Calculated properties

Task: estimate the r²SCAN result for cubic Pd2CuAs (space group Fm-3m, No. 225).
Answer: unit cell dimension a 6.124 Å

Task: estimate the HSE06 result for the point defect P_{V} in monazite-type lanthanum vanadate (12.5% P-doped).
Answer: unit cell dimension a 6.686 Å, unit-cell edge length b 7.262 Å, c 8.380 Å, mean distance between the dopant and its 4 nearest neighbours 1.542 Å and volumetric strain based on volume per atom -0.861 %

Q: What does r²SCAN give for rhombohedral SrPdZnGa (space group R3m, No. 160)?
A: The unit cell dimension a is 4.381 Å and the c is 16.43 Å.

Task: estimate the r²SCAN result for low cristobalite (silica).
Answer: unit cell dimension a 4.984 Å and c 6.926 Å
Experimentally, it has a = 4.969, c = 6.925 Å (α-cristobalite).

Task: estimate the HSE06 result for monoclinic Mg2Zn4S5Se (space group Cm, No. 8).
Answer: unit cell dimension a 14.52 Å, unit-cell edge length b 3.926 Å and c 9.346 Å

Task: estimate the r²SCAN result for Sb substituting for Ru in hcp Ru (space group P63/mmc) (1 in 36).
Answer: unit cell dimension a 2.716 Å, c 4.293 Å, mean distance between the dopant and its 12 nearest neighbours 2.752 Å and volumetric strain based on volume per atom 1.245 %

Task: estimate the r²SCAN result for rhombohedral LaYSeS (space group R3m, No. 160).
Answer: unit cell dimension a 4.080 Å, c 20.56 Å, density ρ 5.695 g cm⁻³, nearest-neighbor distance averaged over all atoms 2.830 Å and shortest nearest-neighbor distance 2.739 Å

Task: estimate the r²SCAN result for AgTeO3 (space group P21/m).
Answer: unit cell dimension a 5.484 Å, unit-cell edge length b 7.412 Å and c 6.940 Å

Task: estimate the r²SCAN result for the point defect P_{N} in cubic Ca3GaN (space group Pm-3m, No. 221) (1 in every 7 substituted).
Answer: unit cell dimension a 4.931 Å, mean distance between the dopant and its 6 nearest neighbours 2.685 Å and volumetric strain based on volume per atom 4.992 %

Q: What does r2SCAN+D3(BJ) give for S substituting for Br in NbBr2I2 (space group Immm) (1 in 12)?
A: The unit cell dimension a is 7.687 Å, the unit-cell edge length b is 8.573 Å, the c is 9.938 Å, the mean separation between the doped site and its nearest neighbour (NN) is 2.159 Å and the volumetric strain based on volume per atom is -0.344 %.

Q: What does r²SCAN give for the point defect Sn_{Tl} (6-fold site) in orthorhombic Nb2Tl5S4Cl9 (space group Immm, No. 71) (1 in every 10 substituted)?
A: The unit cell dimension a is 7.112 Å, the unit-cell edge length b is 9.109 Å, the c is 16.13 Å, the mean distance between the dopant and its 6 nearest neighbours is 2.885 Å and the volumetric strain based on volume per atom is -2.175 %.

Q: What does HSE06 give for rhombohedral potassium azide (space group R-3m, No. 166)?
A: The unit cell dimension a is 4.221 Å, the c is 16.24 Å, the density ρ is 1.613 g cm⁻³, the nearest-neighbor distance averaged over all atoms is 1.600 Å and the shortest nearest-neighbor distance is 1.174 Å.
Experiment gives KN3 (body-centred tetragonal, I4/mcm) a density of 2.04 g/cm³.